Simulation summary

At the PET-MAD-S 1.6 (machine-learned potential) level, Ge3 O8 Sn1 (P2/m) shows an average volume per atom of 10.0 Å³/atom.